First-principles data

Ti atom occupying an W site in amorphous W₄N, averaged over sites; PBEsol on r²SCAN geometries (remark: not checked against measurements; a learned potential made the glass; only 2 sites gave a value; sites were chosen for an easy hop of the host's atom); binding energy to a neighbouring W vacancy (positive if they attract): 0.09 eV